First-principles data

- first transition state in the aqueous cleavage of the Si-Si bond of Si(SiH3)2(OH)-SiH3 (a cluster model of silicon) by OH⁻, 2 further explicit waters, etchant at 1 mol/L, associative path; at this point: Si-O forms and H transfer: ωB97M-V/SMD//B3LYP-D4 WBI of the Si–Si bond to the leaving group 0.94, IAO-derived charge of the silicon center 0.58 e, IAO charge on the leaving Si 0.35 e, Wiberg bond index of the forming Si–O bond 0.12
- first transition state in the aqueous cleavage of the Si-Si bond of SiH2(SiH3)-SiH3 (a cluster model of silicon) by OH⁻, 6 further explicit waters, etchant at 1 mol/L, associative path; at this point: Si-O forms: ωB97M-V/SMD//B3LYP-D4 WBI of the Si–Si bond to the leaving group 0.99, IAO-derived charge of the silicon center 0.30 e, IAO charge on the leaving Si 0.37 e, Wiberg bond index of the forming Si–O bond 0.20
- first transition state of silicon etching in water, modelled as hydrolysis of the Si-Si bond of the cluster Si(SiH3)F2-SiH3, 2 further explicit waters, in pure water, associative path; at this point: Si-O forms and H transfer: ωB97M-V/SMD//B3LYP-D4 WBI of the Si–Si bond to the leaving group 0.86, IAO-derived charge of the silicon center 1.24 e, IAO charge on the leaving Si 0.23 e, Wiberg bond index of the forming Si–O bond 0.52
- intermediate in the aqueous cleavage of the Si-Si bond of SiH2(SiH3)-SiH3 (a cluster model of silicon) by HF, 1 further explicit water, etchant at 1 mol/L, associative path; at this point: adduct: ωB97M-V/SMD//B3LYP-D4 (remark: a structure keeps a stray imaginary mode) WBI of the Si–Si bond to the leaving group 0.81, IAO-derived charge of the silicon center 0.59 e, IAO charge on the leaving Si 0.19 e, new-bond Si–F Wiberg index 0.33